First-principles data

Calculations on KNa2AgO2 (space group I4mm) with GGA-PBEsol yield a lattice parameter a of 4.362 Å, a c of 11.46 Å, a mass per unit volume of 3.425 g/cm³ and a mean nearest-neighbour (NN) spacing of 2.194 Å.
Calculations on ordered Mg0.5Zn0.5O (space group P3m1) with rSCAN yield an orientationally averaged effective hole mass (harmonic average) of 0.961 m_e.
Calculations on RhNb (space group Pmma) ([010], [100] shear strain component = +1.5%) with PET-MAD-S 1.6 (machine-learned potential) yield a total energy per atom referenced to zero strain of 0.526 meV/atom and a stress in shear of 0.680 GPa.
With WC, we obtain for EuPdPtAs2 (space group P4/nmm) (remark: doubtful) an electronic density of states near the Fermi level (within about 0.2 eV) of 0.915 states/eV per atom and a spin polarization around the Fermi energy of 48.75 %.
Calculations on TiTaGe2 (space group Pmm2) with GGA-PBEsol yield a lattice parameter a of 2.959 Å, a lattice parameter b of 4.210 Å, a c of 5.158 Å, a mass per unit volume of 9.668 g/cm³, a mean nearest-neighbour (NN) spacing of 2.706 Å and a shortest Ta–X distance (X in the first shell) of 2.726 Å.
With GGA-PBEsol, we obtain for ReWO6 (space group P4/mmm) (uniaxially strained by +2% along [001]) a lattice parameter a of 5.350 Å, a c of 3.861 Å, a mass per unit volume of 7.004 g/cm³, a mean nearest-neighbour (NN) spacing of 1.893 Å, a shortest O–X distance (X in the first shell) of 1.876 Å and a distance from O to its farthest first-shell neighbor of 1.930 Å.
Calculations on a sheet of InTe (-1% biaxial strain in its plane) with GGA-PBE yield a wavenumber of the lowest-lying optical phonon at the Brillouin zone centre (negative if imaginary) of 31.24 cm-1.
With GGA-PBEsol, we obtain for 6R-CaGe2 (space group R-3m) a V/N of 23.0 Å³/atom.